DFT results

According to LAK on r2SCAN geometries, an O atom (bonded to 1 In, 2 Ga and 1 Zn at 1.98 to 2.45 Å) in amorphous multicomponent oxide with In, Ga and Zn cations in a mole ratio of 2:3:1 (quenched, defect-free, sample ID 6) (remark: such values missed their lab check; a learned potential made the glass) has a ¹⁷O quadrupole coupling constant (C_Q) of -1.37 MHz. According to LAK on r2SCAN geometries, an O atom (bonded to 3 Ga; 3.00 Å from the defect) at an O vacancy holding one H (charge +1; as H on metal; the missing O was bonded to 3 Ga; nearest metals Ga at 1.7 Å, Ga at 1.8 Å, Ga at 2.6 Å, Ga at 3.3 Å and Ga at 3.4 Å) in amorphous Ga-Zn oxide (Ga:Zn = 5:1) (remark: such values missed their lab check; a learned potential made the glass; includes a lasting rearrangement of the glass) has a ¹⁷O quadrupole coupling constant (C_Q) of -2.37 MHz. According to LAK on r2SCAN geometries, an O atom (bonded to 2 Ga and 1 Zn; 3.31 Å from the defect) at an O vacancy (charge +2; the missing O was bonded to 1 Ga and 2 Zn; nearest metals Zn at 2.0 Å, Ga at 2.0 Å, Zn at 2.2 Å, Ga at 3.2 Å and Zn at 3.2 Å) in Ga-Zn-O in the amorphous phase (Ga:Zn at. ratio 1:2) (remark: such values missed their lab check; a learned potential made the glass; includes a lasting rearrangement of the glass) has a ¹⁷O quadrupole coupling constant (C_Q) of 4.75 MHz. According to LAK on r2SCAN geometries, an O atom (bonded to 2 In and 1 Zn; 3.51 Å from the defect) at an O vacancy (charge +2; the missing O was bonded to 2 Ga and 2 Zn; nearest metals Ga at 2.1 Å, Zn at 2.2 Å, Zn at 2.3 Å, Ga at 2.4 Å and In at 3.4 Å) in amorphous InGaZnO4 (cooled at 3 K/ps) (remark: such values missed their lab check; a learned potential made the glass) has a ¹⁷O quadrupole coupling constant (C_Q) of 4.97 MHz. At the r2SCAN with semicore states level, an O atom (bonded to 3 In at 2.04 to 2.30 Å) in In-Ga-O in the amorphous phase (In:Ga at. ratio 1:2) (quenched, defect-free, sample ID 6) (remark: such values missed their lab check; a learned potential made the glass) shows a ¹⁷O quadrupole coupling constant (C_Q) of 5.78 MHz. According to DFT-r2SCAN, an O atom (bonded to 1 In and 2 Ga; 3.24 Å from the defect) at an O vacancy (charge 0; the missing O was bonded to 2 In, 1 Ga and 1 Zn; nearest metals In at 1.7 Å, In at 1.9 Å, Zn at 2.6 Å, Ga at 3.2 Å and Ga at 3.3 Å) in amorphous multicomponent oxide with In, Ga and Zn cations in a mole ratio of 5:1:3 (remark: such values missed their lab check; a learned potential made the glass) has a ¹⁷O quadrupole coupling constant (C_Q) of 4.97 MHz and a quadrupolar asymmetry of 0.78. At the LAK on r2SCAN geometries level, an O atom (bonded to 1 In and 3 Zn; 2.58 Å from the defect) at interstitial H (charge +1; as a hydroxyl; nearest metals Zn at 2.4 Å, Zn at 2.5 Å, In at 2.5 Å, Ga at 2.7 Å and In at 2.7 Å) in amorphous multicomponent oxide with In, Ga and Zn cations in a mole ratio of 2:1:3 (remark: such values missed their lab check; a learned potential made the glass; includes a lasting rearrangement of the glass) shows a ¹⁷O quadrupole coupling constant (C_Q) of 2.15 MHz. At the LAK on r2SCAN geometries level, an O atom (bonded to 3 In and 1 Ga at 1.86 to 2.29 Å) in amorphous In-Ga oxide (In:Ga = 1:1) (defect-free, quenched sample 8) (remark: such values missed their lab check; a learned potential made the glass) shows a ¹⁷O quadrupole coupling constant (C_Q) of -1.88 MHz. According to HSE06 on r2SCAN geometries, an O atom (bonded to 3 Ga; 2.64 Å from the defect) at an O vacancy (charge +2; the missing O was bonded to 2 Ga and 1 Zn; nearest metals Zn at 1.9 Å, Ga at 2.5 Å, Ga at 2.8 Å, Ga at 2.8 Å and Ga at 3.2 Å) in Ga-Zn-O in the amorphous phase (Ga:Zn at. ratio 2:1) (remark: such values missed their lab check; a learned potential made the glass) has a ¹⁷O quadrupole coupling constant (C_Q) of 6.86 MHz. According to HSE06 on r2SCAN geometries, an O atom (bonded to 2 In and 2 Zn; 3.05 Å from the defect) at interstitial H (charge +1; as a hydroxyl; nearest metals Zn at 2.3 Å, In at 2.6 Å, In at 2.7 Å, In at 2.8 Å and In at 3.0 Å) in In-Zn-O in the amorphous phase (In:Zn at. ratio 2:1) (remark: such values missed their lab check; a learned potential made the glass) has a ¹⁷O quadrupole coupling constant (C_Q) of -3.43 MHz. At the HSE06 on r2SCAN geometries level, an O atom (bonded to 3 In; 2.05 Å from the defect) at interstitial H (charge +1; as a hydroxyl; nearest metals Zn at 2.3 Å, In at 2.4 Å, In at 2.6 Å, In at 2.7 Å and In at 3.5 Å) in amorphous In-Ga-Zn oxide (In:Ga:Zn = 3:2:1) (remark: such values missed their lab check; a learned potential made the glass) shows a ¹⁷O quadrupole coupling constant (C_Q) of 5.09 MHz. According to DFT-r2SCAN, an O atom (bonded to 3 Ga; 2.95 Å from the defect) at interstitial H (charge +1; as a hydroxyl; nearest metals Ga at 2.4 Å, Ga at 2.4 Å, Ga at 2.8 Å, Zn at 2.9 Å and Ga at 3.0 Å) in amorphous multicomponent oxide with In, Ga and Zn cations in a mole ratio of 1:4:1 (remark: such values missed their lab check; a learned potential made the glass) has a ¹⁷O quadrupole coupling constant (C_Q) of 6.75 MHz and a quadrupolar asymmetry of 0.20. According to DFT-r2SCAN, an O atom (bonded to 3 In; 3.27 Å from the defect) at interstitial H (charge -1; as H on metal; nearest metals Ga at 1.6 Å, In at 2.9 Å, In at 3.1 Å, Zn at 3.2 Å and In at 3.3 Å) in amorphous multicomponent oxide with In, Ga and Zn cations in a mole ratio of 10:1:1 (remark: such values missed their lab check; a learned potential made the glass; the structure isn't a minimum in HSE06; usually not the lowest form at this charge) has a ¹⁷O quadrupole coupling constant (C_Q) of 5.74 MHz and a quadrupolar asymmetry of 0.13. According to r2SCAN with semicore states, an O atom (bonded to 3 Ga at 1.84 to 2.10 Å) (the lower in coupling of 2 such) in amorphous Ga2O3 (defect-free, quenched sample 7) (remark: such values missed their lab check; a learned potential made the glass) has a ¹⁷O quadrupole coupling constant (C_Q) of 4.40 MHz. According to DFT-r2SCAN, an O atom (bonded to 3 In and 1 Zn; 3.10 Å from the defect) at an O vacancy with one H 3.7 Å away (charge -1; as H on metal; the missing O was bonded to 1 In, 1 Ga and 2 Zn; the metals nearest to the vacant site are Zn at 1.6 Å, In at 2.0 Å, In at 2.2 Å, Zn at 2.3 Å and Ga at 3.0 Å) in amorphous multicomponent oxide with In, Ga and Zn cations in a mole ratio of 4:2:3 (remark: such values missed their lab check; a learned potential made the glass; it may ionize in a larger cell; metals trap two of the electrons, and in HSE06 such forms are almost never as stable as charge +1) has a ¹⁷O quadrupole coupling constant (C_Q) of 2.73 MHz and a quadrupolar asymmetry of 0.57. According to HSE06 on r2SCAN geometries, an O atom (bonded to 1 In and 2 Ga; 3.89 Å from the defect) at interstitial H (charge +1; as a hydroxyl; nearest metals Zn at 2.5 Å, Zn at 2.5 Å, Ga at 2.5 Å, In at 2.7 Å and In at 3.2 Å) in amorphous multicomponent oxide with In, Ga and Zn cations in a mole ratio of 2:1:2 (remark: such values missed their lab check; a learned potential made the glass) has a ¹⁷O quadrupole coupling constant (C_Q) of 5.87 MHz. According to LAK on r2SCAN geometries, an O atom (bonded to 1 Ga and 2 Zn; 3.21 Å from the defect) at an O vacancy holding one H (charge -1; as H on metal; the missing O was bonded to 1 Ga and 3 Zn; nearest metals Ga at 1.8 Å, Zn at 2.6 Å, Zn at 2.6 Å, Zn at 2.7 Å and Ga at 2.8 Å) in amorphous Ga-Zn oxide (Ga:Zn = 1:1) (remark: such values missed their lab check; a learned potential made the glass; metals trap two of the electrons; includes a lasting rearrangement of the glass) has a ¹⁷O quadrupole coupling constant (C_Q) of 5.19 MHz. At the r2SCAN with semicore states level, an O atom (bonded to 3 In at 2.06 to 2.14 Å) (the lower in coupling of 2 such) in glassy In₂O₃ (quenched, defect-free, sample ID 6) (remark: such values missed their lab check; a learned potential made the glass) shows a ¹⁷O quadrupole coupling constant (C_Q) of 4.02 MHz. At the HSE06 on r2SCAN geometries level, an O atom (bonded to 4 In; 2.64 Å from the defect) at an O vacancy holding one H (charge +1; as H on metal; the missing O was bonded to 4 In; nearest metals In at 2.1 Å, In at 2.3 Å, In at 2.3 Å, In at 2.5 Å and In at 3.1 Å) in amorphous multicomponent oxide with In, Ga and Zn cations in a mole ratio of 3:1:1 (remark: such values missed their lab check; a learned potential made the glass) shows a ¹⁷O quadrupole coupling constant (C_Q) of 2.83 MHz. At the LAK on r2SCAN geometries level, an O atom (bonded to 2 Ga and 1 Zn at 1.84 to 1.88 Å) in Ga-Zn-O in the amorphous phase (Ga:Zn at. ratio 1:5) (quenched, defect-free, sample ID 4) (remark: such values missed their lab check; a learned potential made the glass) shows a ¹⁷O quadrupole coupling constant (C_Q) of 4.49 MHz. At the HSE06 on r2SCAN geometries level, an O atom (bonded to 4 In; 3.91 Å from the defect) at an O vacancy (charge +2; the missing O was bonded to 2 In and 2 Zn; nearest metals In at 2.1 Å, In at 2.2 Å, Zn at 2.4 Å, Zn at 2.7 Å and Zn at 3.3 Å) in In-Zn-O in the amorphous phase (In:Zn at. ratio 1:1) (remark: such values missed their lab check; a learned potential made the glass; the sign means little, as η is near 1) shows a ¹⁷O quadrupole coupling constant (C_Q) of 1.92 MHz. At the HSE06 on r2SCAN geometries level, an O atom (bonded to 3 Ga; to 3 Ga and 1 Zn without the defect; 3.93 Å from the defect) at an O vacancy with one H 2.4 Å away (charge -1; as H on metal; the missing O was bonded to 3 Ga; the metals nearest to the vacant site are Ga at 1.4 Å, Zn at 2.0 Å, Ga at 2.3 Å, Zn at 3.0 Å and Ga at 3.2 Å) in amorphous In-Ga-Zn oxide (In:Ga:Zn = 1:2:1) (remark: such values missed their lab check; a learned potential made the glass; metals trap two of the electrons, and in HSE06 such forms are almost never as stable as charge +1) shows a ¹⁷O quadrupole coupling constant (C_Q) of 4.08 MHz. According to LAK on r2SCAN geometries, an O atom (neighbours Zn at 1.96 Å (which has 4 O), Zn at 2.01 Å (4 O), Zn at 2.04 Å (4 O), In at 2.17 Å (3 O); 2.91 Å from the defect) at an O vacancy (charge 0; the missing O was bonded to 2 In and 2 Zn; nearest metals In at 1.7 Å, Zn at 1.9 Å, Zn at 2.1 Å, In at 2.9 Å and Zn at 3.2 Å) in amorphous In-Zn oxide (In:Zn = 1:5) (remark: such values missed their lab check; a learned potential made the glass; it may ionize in a larger cell) has a ¹⁷O quadrupole coupling constant (C_Q) of -0.86 MHz and a quadrupolar asymmetry of 0.42. According to DFT-r2SCAN, an O atom (bonded to 2 In and 2 Zn; 2.47 Å from the defect) at an O vacancy holding one H (charge -1; as H on metal; the missing O was bonded to 2 In and 2 Zn; nearest metals Zn at 1.9 Å, In at 2.1 Å, Zn at 2.4 Å, In at 2.5 Å and Zn at 2.9 Å) in amorphous In-Zn oxide (In:Zn = 1:2) (remark: such values missed their lab check; a learned potential made the glass; it may ionize in a larger cell; metals trap two of the electrons, and in HSE06 such forms are almost never as stable as charge +1; includes a lasting rearrangement of the glass) has a ¹⁷O quadrupole coupling constant (C_Q) of -1.37 MHz and a quadrupolar asymmetry of 0.76.